First-principles data

Formula, Symmetry, Case, Method, Remark, Result
CoSe, P63/mmc, pressure: 8 GPa, PBEsol, -, change in volume -4.474 %
KMgSb, P4/nmm, -, PBEsol, doubtful, hole mass (harmonic mean over directions) 0.512 m_e
InAu2Sb3, P3m1, pressure: 1.5 GPa, PET-MAD-S 1.6 (machine-learned potential), -, volume 30 Å³/atom
B2 GdMg, -, -, PBEsol, -, mean Fermi velocity 2.700 10⁵ m/s; largest spin moment on one atom 6.961 μB